DFT results

AlAs₂B in #164 was studied in optB88-vdW, where its lowest Γ-point phonon frequency excluding acoustic modes (imaginary reported as negative) equals -253.4 1/cm. ordered W₀.₅Mo₀.₅N in #44 ((010)-plane biaxial strain: -0.8%) was studied in PBEsol, where its cell volume per atom equals 9.8 Å3/atom. A 2D form of HfSSe was studied in SevenNet-0 (machine-learned potential) (remark: without LO-TO splitting), where its top zone-centre optical mode equals 292 1/cm. Within PBEsol, Fe₂Ni₂PdPt₃ in #25 ([001] axis strained uniaxially by -0.8%) is found to have a calculated energy band gap of 0.00 eV. Within TPSS, MoN₂Zr in #187 is found to have an enthalpy of formation of -0.90 eV/atom. Ga₂NP in #115 was studied in PBEsol, where its shear modulus (VRH average) equals 66.61 GPa, its modulus of elasticity (Hill average) equals 168.2 GPa, its second-order elastic constant C11 equals 220.3 GPa, its second-order elastic constant C12 equals 49.35 GPa, its second-order elastic constant C13 equals 87.70 GPa and its second-order elastic constant C33 equals 174.1 GPa. Al₃Sn in #194 (with the lattice vectors of Ti₃Sn) was studied in PBEsol, where its density of states N(E) averaged over approximately EF ± 0.2 eV equals 0.441 states/eV per atom. B₂FePt in #119 was studied in revPBE, where its net spin moment equals 0.20 Bohr magnetons per atom.